[r2SCAN] tetragonal (P42/nmc) HfO₂:Sc with Sc at a cation-site fraction of 6.25% and compensating V_O at an O-site fraction of 1.56%, unstressed, disorder represented by a single Hf₃₀Sc₂O₆₃ quasirandom cell (remark: the same calculation in r2SCAN+rVV10 missed its lab check; the tetragonal cell is distorted, and is tetragonal only on average; functionals disagree widely): mean static permittivity (at fixed strain) = 34.1, lowest principal static permittivity (at fixed strain) = 20.2, middle principal static permittivity (at fixed strain) = 33.9, highest principal static permittivity (at fixed strain) = 48.2
[PBEsol] rutile TiO2, (111) film strained 25% of the way to the lattice of WO2, space group C2/c, the ideal rutile cell's axes a ≤ b, single domain at 0 K and fixed strain (remark: the same calculation in r2SCAN+rVV10 missed its lab check; undoped rutile TiO2 comes out much too soft): mean static permittivity = 285, static permittivity normal to the film = 331, static permittivity along a = 177, static permittivity along b = 177, static permittivity along c = 500
[PBEsol] superlattice built from repeated rutile TiO₂/SiO₂ (101) bilayers, layers alternately 2 and 2 cation planes thick, stress-free, space group P21/c, axes in the ideal rutile setting, mechanically clamped single-domain response at 0 K (remark: the same calculation in r2SCAN+rVV10 missed its lab check; undoped rutile TiO2 comes out much too soft): mean static permittivity = 30.0, static permittivity normal to the layers = 24.0, static permittivity along a = 28.4, static permittivity along b = 40.0, static permittivity along c = 21.8
[r2SCAN+rVV10] germanium-doped Hf₀.₅Zr₀.₅O₂, monoclinic P21/c polymorph, 6.25% cation-site doping, coherent with the (001) plane of the polar phase at -3% biaxial strain, in its own most stable orientation, one SQS supercell (Hf₁₅Zr₁₅Ge₂O₆₄) (remark: not checked against measurements): mean static permittivity (at fixed strain) = 17.8, static permittivity normal to the film (at fixed strain, with its long axis along the film's normal and its twofold axis in the film's plane) = 15.2, mean optical permittivity = 4.74, lowest principal static permittivity (at fixed strain) = 15.0, middle principal static permittivity (at fixed strain) = 18.8, highest principal static permittivity (at fixed strain) = 19.7
[LDA] BaZrO₃ in its perovskite form, film orientation: (001), biaxial strain: -3%, space group: I4/mcm, axes: pseudocubic with a ≤ b, single domain, fixed strain, 0 K (remark: not checked against measurements): mean static permittivity = 40.5, static permittivity normal to the film = 64.4, static permittivity along a = 28.6, static permittivity along b = 28.7, static permittivity along c = 64.4
[r2SCAN+rVV10] monoclinic (P21/c) ZrO₂ with Al on 12.5% and Ti on 6.25% of cation sites and compensating vacancies on 3.12% of O sites, unstressed, disorder represented by a single Zr₂₆Al₄Ti₂O₆₂ quasirandom cell: mean static permittivity (at fixed strain) = 20.2, lowest principal static permittivity (at fixed strain) = 16.8, middle principal static permittivity (at fixed strain) = 19.9, highest principal static permittivity (at fixed strain) = 23.9
[LDA] polar orthorhombic (Pca21) Hf0.5Zr0.5O2 with La on 12.5% of the cation sites and compensating vacancies on 3.12% of the O sites, (111) film at +2% biaxial strain, one quasi-random Hf14Zr14La4O62 cell (remark: not checked against measurements; the polar phase is strongly distorted; linear only in small fields): mean static permittivity (at fixed strain) = 28.2, static permittivity normal to the film (at fixed strain) = 26.2, static permittivity along the long axis a (at fixed strain) = 24.7, static permittivity along b (at fixed strain) = 29.2, static permittivity along the polar axis c (at fixed strain) = 30.8
[PBEsol] tetragonal (P42/nmc) HfO₂ co-doped with La on 3.12% and Sc on 3.12% of the cation sites, with compensating vacancies on 1.56% of the O sites, unstressed, disorder represented by a single Hf₃₀LaScO₆₃ quasirandom cell (remark: the same calculation in r2SCAN+rVV10 missed its lab check; the tetragonal cell is distorted, and is tetragonal only on average): mean static permittivity (at fixed strain) = 32.4, lowest principal static permittivity (at fixed strain) = 24.9, middle principal static permittivity (at fixed strain) = 33.9, highest principal static permittivity (at fixed strain) = 38.4
[PBEsol] perovskite SrTiO3 with 1 Hf for Ti in 4 formula units, (001) film clamped to the lattice of SrVO3, space group P4, pseudocubic axes a ≤ b, single domain at 0 K and fixed strain (remark: the same calculation in r2SCAN+rVV10 missed its lab check; for one orientation of the dopants; the cell is polar, so this may be a frozen ferroelectric's response; omits the quantum motion that keeps real SrTiO3 non-polar): mean static permittivity = 57.6, static permittivity normal to the film = 41.7, static permittivity along a = 65.6, static permittivity along b = 65.6, static permittivity along c = 41.7
[r2SCAN+rVV10] cation-codoped polar orthorhombic Hf₀.₅Zr₀.₅O₂ containing Al (6.25% of cation sites) and Ta (6.25% of cation sites), unstressed, disorder represented by a single Hf₁₄Zr₁₄Al₂Ta₂O₆₄ quasirandom cell: mean static permittivity (at fixed strain) = 23.6, static permittivity along the long axis a (at fixed strain) = 19.7, static permittivity along b (at fixed strain) = 25.6, static permittivity along the polar axis c (at fixed strain) = 25.6
[HSE06] monoclinic (P21/c) Hf₀.₅Zr₀.₅O₂ with Y on 6.25% and Gd on 6.25% of cation sites and compensating vacancies on 3.12% of O sites, unstressed, disorder represented by a single Hf₁₄Zr₁₄Y₂Gd₂O₆₂ quasirandom cell: mean static permittivity (at fixed strain) = 18.0, lowest principal static permittivity (at fixed strain) = 15.8, middle principal static permittivity (at fixed strain) = 18.4, highest principal static permittivity (at fixed strain) = 19.9
[LDA] monoclinic (P21/c) Hf0.5Zr0.5O2 with Pb on 9.38% of the cation sites and compensating vacancies on 4.69% of the O sites, stress-free, one quasi-random Zr15Hf14Pb3O61 cell: mean static permittivity (at fixed strain) = 23.0, lowest principal static permittivity (at fixed strain) = 19.8, middle principal static permittivity (at fixed strain) = 24.2, highest principal static permittivity (at fixed strain) = 24.9
[LDA] tetragonal (P42/nmc) ZrO₂:Gd with Gd at a cation-site fraction of 6.25% and compensating V_O at an O-site fraction of 1.56%, coherent with the (001) plane of the polar phase at +1% biaxial strain, in its own most stable orientation, one SQS supercell (Zr₃₀Gd₂O₆₃) (remark: the same calculation in r2SCAN+rVV10 missed its lab check; functionals disagree widely): mean static permittivity (at fixed strain) = 48.9, static permittivity normal to the film (at fixed strain, with its fourfold axis in the film's plane) = 60.3, lowest principal static permittivity (at fixed strain) = 21.7, middle principal static permittivity (at fixed strain) = 55.0, highest principal static permittivity (at fixed strain) = 70.1
[r2SCAN+rVV10] tetragonal-phase ZrO₂ with space group P42/nmc, cell relaxed to zero stress (remark: this method missed its lab check): mean static permittivity (at fixed strain) = 48.7, lowest principal static permittivity (at fixed strain) = 18.2, middle principal static permittivity (at fixed strain) = 63.4, highest principal static permittivity (at fixed strain) = 64.4
[r2SCAN] HfO₂ with the monoclinic P21/c structure, In acceptors on 6.25% of the cation sublattice, O-site vacancies (1.56%) providing charge compensation, coherent with the (001) plane of the polar phase at -2% biaxial strain, in its own most stable orientation, one SQS supercell (Hf₃₀In₂O₆₃) (remark: not checked against measurements): mean static permittivity (at fixed strain) = 16.6, static permittivity normal to the film (at fixed strain, with its long axis along the film's normal and its twofold axis in the film's plane) = 14.5, mean optical permittivity = 4.54, lowest principal static permittivity (at fixed strain) = 14.0, middle principal static permittivity (at fixed strain) = 17.6, highest principal static permittivity (at fixed strain) = 18.2
[PBEsol] tetragonal (P42/nmc) HfO₂:Gd with Gd at a cation-site fraction of 12.5% and compensating V_O at an O-site fraction of 3.12%, coherent with the (001) plane of the polar phase at 0% biaxial strain, in its own most stable orientation, one SQS supercell (Hf₂₈Gd₄O₆₂) (remark: the same calculation in r2SCAN+rVV10 missed its lab check; the tetragonal cell is distorted, and is tetragonal only on average): mean static permittivity (at fixed strain) = 26.0, static permittivity normal to the film (at fixed strain, with its fourfold axis in the film's plane) = 29.4, lowest principal static permittivity (at fixed strain) = 19.8, middle principal static permittivity (at fixed strain) = 27.7, highest principal static permittivity (at fixed strain) = 30.4